{"formula": "Li2ZnGeS4", "sg": "Ama2", "xc": "r2SCAN meta-GGA", "remark": "doubtful: it includes the strain energy of another functional's geometry", "energy relative to the I-4 ordering [meV per atom]": 16.62}
{"formula": "SeO2Cl2", "sg": "Fdd2", "case": "under 8 GPa", "xc": "HSE06+D3", "electron effective mass m* [m_e]": 0.59}
{"formula": "CoAuInSb", "sg": "Pmn2_1", "xc": "PBEsol+DMFT", "highest long-lived on-site d-electron moment in the paramagnetic (PM) phase [μ_B]": 0.271, "largest instantaneous d-shell moment m_inst [μ_B]": 1.430, "quasiparticle mass enhancement": 1.414}
{"formula": "C22F14 (tetradecafluoropentacene)", "sg": "C2/m", "case": "under 8 GPa", "xc": "rVV10", "remark": "without LO-TO splitting", "highest Γ-point phonon frequency [1/cm]": 2282}